Computed values

YMoGe3 in P63/mmc was studied in r²SCAN, where its 450 nm reflectance equals 53 %, its 550 nm reflectance equals 50 %, its 633 nm reflectance equals 47 % and its 650 nm reflectance equals 47 %. orthorhombic Ga₇Ni₂Sc₃ in Cmmm, orthorhombic was studied in r²SCAN, where its 450 nm reflectance equals 49 %, its 550 nm reflectance equals 51 %, its 633 nm reflectance equals 54 % and its 650 nm reflectance equals 55 %. hexagonal SnPtEr in P6̄2m, hexagonal was studied in r²SCAN, where its 450 nm reflectance equals 40 %, its 550 nm reflectance equals 47 %, its 633 nm reflectance equals 55 % and its 650 nm reflectance equals 55 %. Within r²SCAN, tetragonal Mn₂NbTa in P4/mmm, tetragonal is found to have a 450 nm reflectance of 62 %, a 550 nm reflectance of 62 %, a 633 nm reflectance of 60 % and a 650 nm reflectance of 60 %. Within r²SCAN, rhombohedral In₃Pd₃Mg in R3̄m, rhombohedral is found to have a 450 nm reflectance of 48 %, a 550 nm reflectance of 53 %, a 633 nm reflectance of 62 % and a 650 nm reflectance of 67 %. Within r²SCAN, Ag4SbS5 in I4/m is found to have a 450 nm reflectance of 29 %, a 550 nm reflectance of 23 %, a 633 nm reflectance of 30 % and a 650 nm reflectance of 31 %. trigonal CmCuZnP₂ in P3m1, trigonal was studied in r²SCAN, where its 450 nm reflectance equals 44 %, its 550 nm reflectance equals 41 %, its 633 nm reflectance equals 44 % and its 650 nm reflectance equals 44 %. Within r²SCAN, monoclinic Sc₄SiTe₂Se in P2/m, monoclinic is found to have a 450 nm reflectance of 31 %, a 550 nm reflectance of 35 %, a 633 nm reflectance of 39 % and a 650 nm reflectance of 39 %. orthorhombic AlRu₆Nb₅ in Immm, orthorhombic was studied in r²SCAN, where its 450 nm reflectance equals 58 %, its 550 nm reflectance equals 59 %, its 633 nm reflectance equals 57 % and its 650 nm reflectance equals 57 %. Within r²SCAN, CoPdPt in Cmcm is found to have a 450 nm reflectance of 65 %, a 550 nm reflectance of 67 %, a 633 nm reflectance of 70 % and a 650 nm reflectance of 70 %. orthorhombic Ru₄Ta₃Ti in Pmmm, orthorhombic was studied in r²SCAN, where its 450 nm reflectance equals 56 %, its 550 nm reflectance equals 51 %, its 633 nm reflectance equals 47 % and its 650 nm reflectance equals 46 %. orthorhombic ReTb₃B₇ in Cmcm, orthorhombic was studied in r²SCAN, where its 450 nm reflectance equals 37 %, its 550 nm reflectance equals 42 %, its 633 nm reflectance equals 41 % and its 650 nm reflectance equals 41 %. Within r²SCAN, V2GaC in P63/mmc is found to have a 450 nm reflectance of 52 %, a 550 nm reflectance of 51 %, a 633 nm reflectance of 48 % and a 650 nm reflectance of 47 %. Within r²SCAN, hexagonal Ga₃IrY₃Si₂ in P6̄2m, hexagonal is found to have a 450 nm reflectance of 52 %, a 550 nm reflectance of 48 %, a 633 nm reflectance of 55 % and a 650 nm reflectance of 55 %. CaYNi4P4 in P4/mmm was studied in r²SCAN, where its 450 nm reflectance equals 43 %, its 550 nm reflectance equals 45 %, its 633 nm reflectance equals 47 % and its 650 nm reflectance equals 47 %. cubic Zn₂PdTi in F4̄3m, cubic was studied in r²SCAN, where its 450 nm reflectance equals 40 %, its 550 nm reflectance equals 46 %, its 633 nm reflectance equals 52 % and its 650 nm reflectance equals 53 %. Within r²SCAN, tetragonal NiCaSiN in P4/nmm, tetragonal is found to have a 450 nm reflectance of 30 %, a 550 nm reflectance of 33 %, a 633 nm reflectance of 36 % and a 650 nm reflectance of 37 %. Within r²SCAN, La6AgIn in I4/mmm is found to have a 450 nm reflectance of 65 %, a 550 nm reflectance of 70 %, a 633 nm reflectance of 68 % and a 650 nm reflectance of 68 %. Within r²SCAN, Pd3Te2Se2 in C2/m is found to have a 450 nm reflectance of 68 %, a 550 nm reflectance of 70 %, a 633 nm reflectance of 72 % and a 650 nm reflectance of 72 %. orthorhombic TaZr₃ in Cmcm, orthorhombic was studied in r²SCAN, where its 450 nm reflectance equals 53 %, its 550 nm reflectance equals 52 %, its 633 nm reflectance equals 56 % and its 650 nm reflectance equals 57 %. Within r²SCAN, monoclinic AlZn₆Pd₂ in C2/m, monoclinic is found to have a 450 nm reflectance of 61 %, a 550 nm reflectance of 62 %, a 633 nm reflectance of 62 % and a 650 nm reflectance of 63 %. MgRhSb in F-43m was studied in r²SCAN, where its 450 nm reflectance equals 57 %, its 550 nm reflectance equals 48 %, its 633 nm reflectance equals 44 % and its 650 nm reflectance equals 46 %. orthorhombic In₆Y₅Sr in Immm, orthorhombic was studied in r²SCAN, where its 450 nm reflectance equals 62 %, its 550 nm reflectance equals 61 %, its 633 nm reflectance equals 58 % and its 650 nm reflectance equals 58 %. Within r²SCAN, tetragonal InAuPtMg in P4mm, tetragonal is found to have a 450 nm reflectance of 62 %, a 550 nm reflectance of 73 %, a 633 nm reflectance of 70 % and a 650 nm reflectance of 70 %. orthorhombic MnNbTaB₄ in Imm2, orthorhombic was studied in r²SCAN, where its 450 nm reflectance equals 48 %, its 550 nm reflectance equals 52 %, its 633 nm reflectance equals 54 % and its 650 nm reflectance equals 55 %. La2SbTe in R-3m was studied in r2SCAN+rVV10, where its 450 nm reflectance equals 33 %, its 550 nm reflectance equals 31 %, its 633 nm reflectance equals 28 % and its 650 nm reflectance equals 28 %. NbPd9Sb2 in P4/mmm was studied in r²SCAN, where its 450 nm reflectance equals 55 %, its 550 nm reflectance equals 60 %, its 633 nm reflectance equals 61 % and its 650 nm reflectance equals 60 %. cubic Al₄Ni₄Ca₃ in I4̄3m, cubic was studied in r²SCAN, where its 450 nm reflectance equals 48 %, its 550 nm reflectance equals 47 %, its 633 nm reflectance equals 51 % and its 650 nm reflectance equals 52 %. Within r2SCAN+rVV10, Y6Sn2BiTe3 in C2/m is found to have a 450 nm reflectance of 36 %, a 550 nm reflectance of 37 %, a 633 nm reflectance of 38 % and a 650 nm reflectance of 39 %. Within r²SCAN, hexagonal Al₃Ca in P6₃/mmc, hexagonal is found to have a 450 nm reflectance of 66 %, a 550 nm reflectance of 66 %, a 633 nm reflectance of 65 % and a 650 nm reflectance of 66 %. orthorhombic Al₃Ni₅ in Pbam, orthorhombic was studied in r²SCAN, where its 450 nm reflectance equals 48 %, its 550 nm reflectance equals 59 %, its 633 nm reflectance equals 61 % and its 650 nm reflectance equals 62 %. tetragonal Ga₄Ni₃Y in P4/mmm, tetragonal was studied in r²SCAN, where its 450 nm reflectance equals 50 %, its 550 nm reflectance equals 57 %, its 633 nm reflectance equals 59 % and its 650 nm reflectance equals 59 %.